DFT results

* GaAl2N3 (space group P3m1), -1% uniaxial strain along [0001]: r²SCAN avg. transverse strain ε_T 0.164 %
* Ta3W2Cu (space group P4/mmm, #123): SevenNet-l3i5 (machine-learned potential) Voigt–Reuss–Hill shear modulus 54.90 GPa, Hill-averaged Young's modulus 152.1 GPa, elastic constant C11 277.2 GPa, elastic constant C12 208.1 GPa, elastic constant C13 192.6 GPa, elastic constant C33 256.4 GPa
* Zr3Ti2Cu (space group P4/mmm, #123): HSE DOS within ~0.4 eV of E_F 0.830 states/eV per atom, max. Γ phonon freq. (computed cell) 232.7 cm⁻¹
* LuSc3O6 (space group R3, #146): GGA-PBEsol total (electronic + ionic) dielectric constant 19.3
* Gd3GaO (space group P-4m2, #115), same cell size and shape as Gd3AlO: HSE theoretical energy gap 0.00 eV
* Hf2Ti2C (space group P-3m1): HSE heat of formation -0.35 eV/atom
* Sr4Zn3HgAs4 (space group P1): MACE-MPA-0 (machine-learned potential) Voigt–Reuss–Hill shear modulus 17.05 GPa, Hill-averaged Young's modulus 44.80 GPa, isotropic Poisson ratio (VRH) 0.314, polycrystalline P-wave velocity 3.407 km s⁻¹, polycrystalline shear wave velocity 1.775 km s⁻¹, Debye temperature from elastic constants 197.7 K
* Ba3Ti2S6 (space group I4/mmm), -0.5% biaxial strain in the (001) plane: r²SCAN theoretical energy gap 0.00 eV
* MnFe2Pd3 (space group P4/mmm): PBEsol+DMFT (remark: not the ground state) maximum PM-phase persistent d-shell moment 3.819 Bohr magnetons, largest equal-time local magnetic moment of any d shell 3.925 Bohr magnetons
* La3Y3Au4Zn2 (space group I4/mmm): HSE DOS within ~0.4 eV of E_F 0.592 states/eV per atom, max. Γ phonon freq. (computed cell) 150.8 cm⁻¹, enthalpy of mixing ΔH_mix from the P4/mmm end members Y3Au2Zn and La3Au2Zn 20.65 meV per atom
* NaAgGa2Te4 (space group I-4, #82), biaxial ε_∥ = -1.5%, (001) plane: HSE lowest Γ-point phonon frequency excluding acoustic modes (imaginary reported as negative) 28.28 cm⁻¹
* MnAu2 (space group I4/mmm, #139): LDA theoretical energy gap 0.00 eV
* CaPbSO6 (space group P312, #149): r²SCAN lowest Γ-point phonon frequency excluding acoustic modes (imaginary reported as negative) 60.68 cm⁻¹, direction-averaged optical dielectric constant 3.983, zero-frequency electronic refractive index (directional average) 1.996, double refraction (n_e − n_o) -0.359
* CdSbO2F (space group P21/m, #11): SevenNet-l3i5+D3(BJ) (machine-learned potential) heat of formation -1.60 eV/atom
* Nb5Ni (space group P4/mmm): GGA-PBEsol elastic constant C33 270.3 GPa, elastic constant C44 23.51 GPa, isotropic Poisson ratio (VRH) 0.420, polycrystalline P-wave velocity 5.127 km s⁻¹, polycrystalline shear wave velocity 1.909 km s⁻¹, Debye temperature from elastic constants 254.1 K
* HfMoB4 (space group Immm, #71): r2SCAN+D3(BJ)-ATM+SOC DOS within ~0.2 eV of E_F 0.248 states/eV per atom
* Hf2Zr3Zn (space group P4/mmm): GGA-PBEsol DOS within ~0.2 eV of E_F 1.265 states/eV per atom, Voigt–Reuss–Hill shear modulus 38.10 GPa, Hill-averaged Young's modulus 101.7 GPa, elastic constant C11 152.5 GPa, elastic constant C12 57.42 GPa, elastic constant C13 95.34 GPa
* ordered BCl1.5I1.5 (space group P-6, #174), at 1.5 GPa: LDA theoretical energy gap 2.27 eV
* TiGe (space group Pnma), on the lattice of TiSi: r²SCAN (remark: doubtful) λ 0.095, conduction-electron mean free path at 300 K 19.75 nm
* PbTiO3 (space group P21/m, #11), biaxial ε_∥ = +1.5%, (100) plane: r2SCAN-L E_strain 1.327 meV per atom, ⟨σ_∥⟩ (tension positive) 1.302 GPa
* VHg2 (space group I4/mmm, #139): MACE-MPA-0 (machine-learned potential) heat of formation 0.35 eV/atom
* rocksalt ZrP: r²SCAN mass density 5.478 g/cm³, average nearest-neighbor distance 2.646 angstrom, lattice constant a 5.292 angstrom, average P-site bond length (6 nearest neighbors) 2.646 angstrom [experiment: density 5.43 g/cm³ (α, X-ray), a = 5.27 Å (NaCl type)]
* K4AgCl5 (space group R-3m, #166): HSE lowest Γ-point phonon frequency excluding acoustic modes (imaginary reported as negative) 32.91 cm⁻¹
* BeZn4Se5 (space group I-4, #82): GGA-PBEsol elastic constant C13 53.73 GPa, elastic constant C33 96.38 GPa, elastic constant C44 43.95 GPa, isotropic Poisson ratio (VRH) 0.292, polycrystalline P-wave velocity 4.611 km s⁻¹, polycrystalline shear wave velocity 2.499 km s⁻¹
* CdI2-type SnSe2, shear strain of +4.5% between the [11-20] and [1-100] directions: r2SCAN+D3(BJ) (remark: without LO-TO splitting) highest-frequency Γ mode without LO–TO splitting 252 cm⁻¹
* rocksalt MgSe (space group Fm-3m, #225), uniaxial strain ε = -0.75% along [111]: SCAN+rVV10 E_strain 0.451 meV per atom, σ (uniaxial, tension positive) -0.898 GPa
* ZnAu2SiS4 (space group Pmn21, #31): HSE theoretical direct band gap 2.588 eV
* TiS2 (space group Pbca): r²SCAN mass density 3.574 g/cm³, average nearest-neighbor distance 2.370 angstrom, lattice constant a 5.878 angstrom, lattice parameter b 11.63 angstrom, lattice parameter c 6.091 angstrom, average Ti-site bond length (7 nearest neighbors) 2.505 angstrom [experiment: TiS2 (CdI2 type, P-3m1): density 3.242 g/cm³ (single crystal, measured density)]
* NiO (space group P42/mmc, #131): r²SCAN Debye temperature from elastic constants 483.2 K [experiment: NiO (NaCl structure, Fm-3m): Debye temperature 578 K (from elastic constants, from measured elastic constants)]
* Au2CaSiSe2Te2 (space group C2, #5): TASK hole effective mass m_h* harmonically averaged over directions 0.312 m_e
* TiZrVSe6 (space group R3, #146): r²SCAN (remark: doubtful: it includes the strain energy of another functional's geometry) heat of formation -1.20 eV/atom
* YScB4 (space group P6/mmm, #191): PET-OMat-S (machine-learned potential) heat of formation -0.69 eV/atom